Calculated properties

crystal; space group; case; method; remark; substitutional energy [eV]
MgSn₄Se₅; C2/m; Ga_Sn defect (site 2 of 2), 1 in 12; optB88-vdW; doubtful: it includes the strain energy of another functional's geometry; 0.27
FeSi; Pm3̄m; Sb_Si defect, 1 in 16; MS-PBEl; doubtful: it includes the strain energy of another functional's geometry; 3.83